Simulation summary

## ScGe (Cmcm), +1% biaxial strain in the (100) plane
PBEsol results
electronic density of states near the Fermi level (within about 0.2 eV): 0.514 states/eV per atom
mean carrier speed at the Fermi energy: 4.365 10⁵ m/s
strain energy: 1.985 meV atom⁻¹
mean in-plane stress σ∥ (positive = tensile): 1.837 GPa

## monoclinic GeHfSi3Ti (C2, no. 5)
PW91 results
electronic density of states near the Fermi level (within about 0.2 eV): 0.352 states/eV per atom

## Au3SnSb (P2/m)
PBEsol results
electronic density of states near the Fermi level (within about 0.2 eV): 0.335 states/eV per atom

## tetragonal BaIrO4Sr (I4mm, no. 107)
PBE results
electronic density of states near the Fermi level (within about 0.2 eV): 0.531 states/eV per atom

## ZrTi3N4 (Pm-3m), +1% uniaxial strain along [001]
LDA (VWN) results
electronic density of states near the Fermi level (within about 0.2 eV): 0.419 states/eV per atom

## bcc Ti
r²SCAN results
electronic density of states near the Fermi level (within about 0.2 eV): 2.211 states/eV per atom
mean carrier speed at the Fermi energy: 2.960 10⁵ m/s

## Z phase (CrNNb), (001) plane strained biaxially by -0.5%
PBE results
electronic density of states near the Fermi level (within about 0.2 eV): 0.371 states/eV per atom
strain energy: 1.211 meV atom⁻¹
mean in-plane stress σ∥ (positive = tensile): -3.569 GPa

## LiNi4Au2Cd (Pmmm), on the lattice of LiPt4Au2Cd
PBE results
remark: doubtful
electronic density of states near the Fermi level (within about 0.2 eV): 1.195 states/eV per atom

## orthorhombic Si4Ti3V (Pmmm, no. 47), (001) plane strained biaxially by -0.5%
r²SCAN results
electronic density of states near the Fermi level (within about 0.2 eV): 0.577 states/eV per atom
strain energy: 0.418 meV atom⁻¹
mean in-plane stress σ∥ (positive = tensile): -1.044 GPa

## monoclinic GeS2SnTe2 (Pm, no. 6), at 3 GPa
PBE+D3 results
electronic density of states near the Fermi level (within about 0.2 eV): 0.401 states/eV per atom

## monoclinic B2CoPt (P21/m, no. 11), in the FeCoB2 lattice
SCAN results
electronic density of states near the Fermi level (within about 0.2 eV): 0.494 states/eV per atom

## tetragonal O4TiW (I-4m2, no. 119), (001) plane strained biaxially by -2%
PBE results
electronic density of states near the Fermi level (within about 0.2 eV): 0.282 states/eV per atom
strain energy: 20.10 meV atom⁻¹
mean in-plane stress σ∥ (positive = tensile): -15.25 GPa